crystal, symmetry, functional, result
cubic Cs2NaEuBr6, #225, r²SCAN+rVV10, calculated band gap 0.29 eV
orthorhombic YOF, #70, r²SCAN, mean Bader charge (Y) 2.29 e; mean Bader charge (O) -1.45 e; mean Bader charge (F) -0.84 e
triclinic VSb3(PO4)6, #1, r²SCAN+U, other spins edge below the valence band top 2.17 eV; other spins edge above the conduction band bottom 0.00 eV
MgCrP2O7, P-1, HSE06, calculated band gap 4.39 eV
orthorhombic SrPdBi2, #63, r²SCAN+rVV10, energy of formation -0.64 eV per atom
tetragonal Zn2SnGeAs4, #82, r²SCAN, bulk modulus 66 GPa
orthorhombic Rb2SrInSb2, #72, r²SCAN+rVV10, colour CIELAB (L*) 63; colour CIELAB (a*) 5; colour CIELAB (b*) -1; colour CIELAB (C*) 5
tetragonal La5As4Br, #87, r²SCAN+rVV10, plasma frequency 3.56 eV; rms Fermi velocity 6.44 ×10⁵ m/s; resistivity times mean free path 25.5 ×10⁻¹⁶ Ω m²; lowest plasma frequency 3.47 eV; highest plasma frequency 3.73 eV; resistivity times mean free path along best axis 22.7 ×10⁻¹⁶ Ω m²
orthorhombic Y2Ru2In, #71, r²SCAN, field gradient Vzz (In) 21.1 ×10²¹ V/m²; field gradient's asymmetry (In) 0.54; quadrupole coupling size (In) 394 MHz; highest NQR line (In) 64.0 MHz
C6H4N8O3, C2/c, r²SCAN+rVV10, electron density of states mass 8.4 m_e; effective density of conduction states at 300 K 6.1e+20 per cm³; distance to the next conduction band 0.00 eV; hole mass 5.7 m_e; hole density of states mass 4.9 m_e; effective density of valence states at 300 K 2.7e+20 per cm³
tetragonal NbV2Sn, #123, r²SCAN, largest spin moment within a sphere 1.50 μB; best other order less best altermagnet -56 meV per magnetic atom
orthorhombic Ca3Pt2Al2, #57, r²SCAN, states at the Fermi level 0.42 per eV per atom